Co1 Mo2 Pt1 (I4/mmm) by EAM (force field) -> elastic stiffness constant C$_{44}$ 82.97 GPa, maximum zone-centre phonon frequency ω$_{max}$ of the modelled cell 215.2 cm^-1, ν (Hill average) 0.387
Bi2 Hf1 (P4/nmm) by PET-MAD-S 1.6 (machine-learned potential) -> elastic stiffness constant C$_{44}$ 11.53 GPa, ν (Hill average) 0.364, longitudinal sound velocity v$_{l}$ (polycrystalline) 3.075 km/s, transverse elastic wave velocity in the polycrystal 1.421 km/s, Debye temperature derived from elastic moduli 158.8 K
Al2 Nb1 Ti1 (P4/mmm), periodic 2/2 multilayer by PET-OMat-S (machine-learned potential) -> elastic stiffness constant C$_{44}$ 102.7 GPa, ν (Hill average) 0.318, longitudinal sound velocity v$_{l}$ (polycrystalline) 6.335 km/s, transverse elastic wave velocity in the polycrystal 3.271 km/s, Debye temperature derived from elastic moduli 427.3 K
C1 Hf3 N1 Zr3 (P312), periodic 2/2 multilayer by PET-OMAD-S (machine-learned potential) -> elastic stiffness constant C$_{44}$ 66.41 GPa, ν (Hill average) 0.283, longitudinal sound velocity v$_{l}$ (polycrystalline) 4.645 km/s, transverse elastic wave velocity in the polycrystal 2.557 km/s, Debye temperature derived from elastic moduli 326.5 K
Co1 Mo1 Ti2 (P4/mmm) by MACE-MPA-0 (machine-learned potential) -> elastic stiffness constant C$_{44}$ 34.14 GPa, maximum zone-centre phonon frequency ω$_{max}$ of the modelled cell 279.0 cm^-1, ν (Hill average) 0.383, longitudinal sound velocity v$_{l}$ (polycrystalline) 5.465 km/s, transverse elastic wave velocity in the polycrystal 2.383 km/s, Debye temperature derived from elastic moduli 328.8 K
Hf1 Ir1 Ni1 Si3 (R3m) by PET-OMat-S (machine-learned potential) -> elastic stiffness constant C$_{44}$ 37.25 GPa, maximum zone-centre phonon frequency ω$_{max}$ of the modelled cell 339.2 cm^-1, ν (Hill average) 0.365, longitudinal sound velocity v$_{l}$ (polycrystalline) 5.041 km/s, transverse elastic wave velocity in the polycrystal 2.326 km/s, Debye temperature derived from elastic moduli 310.4 K
SrMg2InO (P4/mmm) by MACE-MPA-0 (machine-learned potential) -> elastic stiffness constant C$_{44}$ 38.10 GPa, maximum zone-centre phonon frequency ω$_{max}$ of the modelled cell 267.8 cm^-1, ν (Hill average) 0.305
Al2 As1 Bi1 Cs2 H2 (P3m1), periodic 1/1 multilayer by DFT-LDA -> elastic stiffness constant C$_{44}$ 21.93 GPa, ν (Hill average) 0.254, longitudinal sound velocity v$_{l}$ (polycrystalline) 3.478 km/s, transverse elastic wave velocity in the polycrystal 1.998 km/s, Debye temperature derived from elastic moduli 224.2 K
Fe2 Rb1 Se2 (I4/mmm) by PET-OMat-S (machine-learned potential) -> elastic stiffness constant C$_{44}$ 20.21 GPa, maximum zone-centre phonon frequency ω$_{max}$ of the modelled cell 234.2 cm^-1, ν (Hill average) 0.173, longitudinal sound velocity v$_{l}$ (polycrystalline) 2.976 km/s, transverse elastic wave velocity in the polycrystal 1.872 km/s, Debye temperature derived from elastic moduli 218.1 K
Ge1 Ni2 Si1 Y1 (P4/nmm), periodic 1/1 multilayer by MACE-MPA-0 (machine-learned potential) -> elastic stiffness constant C$_{44}$ 71.36 GPa, maximum zone-centre phonon frequency ω$_{max}$ of the modelled cell 341.5 cm^-1, ν (Hill average) 0.299, longitudinal sound velocity v$_{l}$ (polycrystalline) 5.473 km/s, transverse elastic wave velocity in the polycrystal 2.930 km/s, Debye temperature derived from elastic moduli 390.5 K
In1 Mg1 Pt2 (P4/mmm) by MACE-MPA-0 (machine-learned potential) -> elastic stiffness constant C$_{44}$ 65.25 GPa, maximum zone-centre phonon frequency ω$_{max}$ of the modelled cell 247.8 cm^-1, ν (Hill average) 0.340, longitudinal sound velocity v$_{l}$ (polycrystalline) 3.887 km/s, transverse elastic wave velocity in the polycrystal 1.915 km/s, Debye temperature derived from elastic moduli 249.5 K
Al1 Pt1 W1 (P4/nmm) by EAM (force field) -> elastic stiffness constant C$_{44}$ 56.13 GPa, maximum zone-centre phonon frequency ω$_{max}$ of the modelled cell 279.4 cm^-1, ν (Hill average) 0.373, longitudinal sound velocity v$_{l}$ (polycrystalline) 3.625 km/s, transverse elastic wave velocity in the polycrystal 1.633 km/s, Debye temperature derived from elastic moduli 217.6 K